{"formula": "BiSbTe3", "sg": "P2/m", "case": "bismuth-site gallium (Ga_Bi), atomically ordered alloy", "xc": "DD-RSH-CAM", "remark": "a further charge may be stable; a charge may not be stable; this method missed its lab check", "max. stable charge state q [e]": 0.00}
{"formula": "HfZrO4", "sg": "Pc", "case": "Au on Hf's site, net spin 0 μB at charge -1 and 1 μB at charge -2", "xc": "r2SCAN + one-dimensional multiphonon theory with HSE06 coupling", "remark": "such values missed their lab check badly, and real capture can be far faster", "direct non-radiative multiphonon capture cross-section for electrons at 300 K, defect initially in charge state -1 [cm²]": 3.6e-19}
{"formula": "MoSi2", "sg": "I4/mmm", "case": "antisite disorder, long-range order parameter 0.50, where 1 is ordered and 0 random, begun with parallel moments", "xc": "LDA on PBEsol geometries", "remark": "run without spin, though such a defect may be magnetic; the lattice partly rebuilt itself on relaxing; a cell changed shape, which a film might not allow; relaxed without spin", "DOS at EF [states/(eV atom)]": 0.38, "per-atom energy increase over the pristine crystal [eV/atom]": 0.437}
{"formula": "H2O2* → OOH* + H* on Ir(111) already carrying 7.8 × 10¹⁴ CO/cm²", "case": "slab cell with a surface area of 1.03 nm²", "xc": "RPBE//rev-vdW-DF2", "remark": "the layer rearranges into a higher form than its reference, and a lower one may exist; it binds differently on the clean surface", "transition-state destabilization relative to the clean surface, both energies referenced to the gas (positive = less stable) [eV]": 0.66}
{"formula": "amorphous-phase Nb2O5", "case": "reaction Nb-O + CH3OH → Nb-OCH3 + H-O of one molecule with one Nb-O bond, scission of one 1.8 Å bond chosen for its low-energy product, with 5 O around the attacked niobium and 2 Nb subtending 142° at the leaving oxygen", "xc": "r2SCAN+rVV10", "remark": "not checked against measurements; a learned potential made the glass; other bonds change too; the search is unsure in glasses with a metal", "pre-reactive complex energy relative to the separated reactants (free molecule and empty glass) [eV]": -0.54}
{"formula": "AlEt3 adsorbed on hydroxylated β-Ga2O3(010), with 5.8 terminal OH and 5.8 bridging OH per nm²", "case": "coverage 0.73 per nm², intact", "xc": "r2SCAN+rVV10", "net Bader charge of the adsorbate [e]": 0.04, "adsorption-induced vacuum level shift [eV]": 0.87}
{"formula": "amorphous In-Ga-Zn oxide (In:Ga:Zn = 1:3:2)", "case": "O atom (bonded to 2 Ga and 1 Zn; 3.29 Å from the defect) at interstitial H (charge -1; as H on metal; nearest metals Zn at 1.7 Å, Zn at 1.7 Å, Ga at 2.6 Å, Ga at 3.0 Å and Zn at 3.6 Å)", "xc": "LAK on r2SCAN geometries", "remark": "such values missed their lab check; a learned potential made the glass; usually not the lowest form at this charge", "C_Q(¹⁷O) [MHz]": 3.74}
{"formula": "the reaction SiHCl3* → SiCl3* + H* on Si-terminated Mo3Si(110) precovered with 14.8 F per nm²", "case": "1.35 nm² cell", "xc": "harmonic transition-state theory on r2SCAN+rVV10//rev-vdW-DF2", "remark": "the same calculation in rev-vdW-DF2 missed its lab check on clean surfaces' barriers; the surface itself rearranges; the layer rearranges into a higher form than its reference, and a lower one may exist; the layer rearranges into a lower form than its reference; the layer has a lower arrangement that the search missed; counts from the reactant's rearranged layer; the top may be too high, as its layer is in a higher form than the reactant's; may include a further rebuilding of the surface; the barrier may be too low, as DFT didn't follow the whole path", "log10 kb (s⁻¹ per site, unit coverages) at 300 °C": 0.6}
{"formula": "amorphous-phase GeSe", "case": "reaction Ge-Se + HCl → Ge-Cl + H-Se of one molecule with one Ge-Se bond, at one 2.48 Å bond picked for a low product, with the attacked Ge bonded to 2 Se and 2 Ge, and the leaving Se to 2 Ge at an angle of 86° to the bond", "xc": "r2SCAN+rVV10", "remark": "this method missed its lab check on reaction energies; a learned potential made the glass; other bonds change too; the molecule splits at another bond first", "Gibbs free energy of reaction at 25 °C with each gas at 1 bar [eV]": 0.34, "Gibbs free energy of reaction at 400 °C with each gas at 1 bar [eV]": 0.90, "Gibbs free energy of reaction at 900 °C with each gas at 1 bar [eV]": 1.61}
{"formula": "CH2N* on Al-terminated Ni2Al3(10-11)", "xc": "rev-vdW-DF2", "net Bader charge of the adsorbate [e]": -2.35, "work-function difference between the surface with and without the adsorbate, one adsorbate per 1.21 nm² [eV]": -0.08, "harmonic ν_max of the adsorbate [1/cm]": 2969}
{"formula": "a-Ga-Zn-O (cation ratio Ga:Zn = 2:1)", "case": "Ga atom (neighbours O at 1.85 and 1.92 Å; H at 1.69 Å; nearest metal Zn at 3.21 Å; 1.69 Å from the defect) with the most spin in its sphere at an O vacancy holding one H (charge 0; as H on metal; the missing O was bonded to 2 Ga and 1 Zn; nearest metals Zn at 1.7 Å, Ga at 2.1 Å, Ga at 2.5 Å, Ga at 3.0 Å and Ga at 3.2 Å)", "xc": "r2SCAN", "remark": "not checked against measurements; a learned potential made the glass; it may ionize in a larger cell; this method's Ga and In couplings were 30 to 70% too small in two measured radicals; the isotropic part lacks core polarization; this form is never the stable one in HSE06", "isotropic component of the ⁶⁹Ga hyperfine coupling tensor [MHz]": 2898, "principal ⁶⁹Ga hyperfine coupling constant of smallest magnitude [MHz]": 2828, "intermediate-magnitude principal component of the gallium-69 hyperfine interaction [MHz]": 2835, "largest-magnitude principal value of the ⁶⁹Ga hyperfine tensor [MHz]": 3032}
{"formula": "substitutional Rh on the Si site 0.6 Å below the Ni-terminated δ-Ni2Si(100) surface", "case": "shortest axis b, longest axis c", "xc": "RPBE on rescaled rev-vdW-DF2 geometries", "remark": "the same calculation in rev-vdW-DF2 missed its lab check on pure metals; the clean slab may be magnetic", "substitutional energy of Rh at the Si site (μ_Rh and μ_Si from the pure solids) [eV]": 2.19}